| Crystal | Space group | Method | Remark | E_f [eV/atom] |
|---|---|---|---|---|
| CuInCa2P2 | P-6m2, No. 187 | vdW-DF2 | doubtful: it relaxed to a cell whose proportions differ from the given one's by over 8% | -0.52 |
| Mo2S3Se | Imm2 | PET-OMAD-S (machine-learned potential) | - | -0.67 |
| Hf2CuSb3 | P-4m2, No. 115 | r2SCAN | - | -0.39 |
| ordered Cu4Sn0.5Si0.5 | P4/m, No. 83 | r2SCAN | - | 0.00 |